Calculated properties

SiH2I2* → SiHI2* + H* on Si-terminated tetragonal MoSi2(112) with 16.9 preadsorbed Si atoms/nm², in-plane cell area 1.24 nm²; harmonic transition-state theory on rev-vdW-DF2 (remark: this method missed its lab check on clean surfaces' barriers; the layer has a lower arrangement that the search missed; the surface itself rearranges; counts from the reactant's rearranged layer; a lower path, on which other bonds change too, may exist); log10 of the reaction probability per gas-surface collision at 300 °C -0.6
intermediate in the aqueous cleavage of the Si-O bond of Si(OH)2-O in the ring Si(OH)2O(Si(OH)2O)2 (a cluster model of strained SiO2) by OH⁻, 3 further explicit waters, etchant at 1 mol/L, associative path; at this point: adduct; B3LYP-D4/C-PCM; Si–O distance to the leaving group 1.779 Å
Si(100)(2×1)-F, one F atop each dimer atom, etch step (*Si)2(*SiF)Si• + SF6(g) → (*Si)2(*SiF)SiF + SF5(g) (the dangling bond taking F from SF6), surface area of 1.18 nm² per cell; r²SCAN+rVV10 (remark: not checked against measurements; its electronic state is in doubt); energy of the adsorbed product state with respect to the separated reactants -1.69 eV; energy change on desorption of the gaseous product 0.34 eV
N(CH3)2_ads → CH3NCH2_ads + H_ads on silicon-terminated NbSi2(10-12); rev-vdW-DF2 (remark: not checked against measurements); ΔE_rxn (species adsorbed separately) 0.27 eV